ωB97X-D3(BJ) predicts that gaseous SiMe3(OAc) (name: (acetato)trimethylsilane) has a largest ∠C–Si–O of 152 degrees and a θ_O-Si-O of 50 degrees.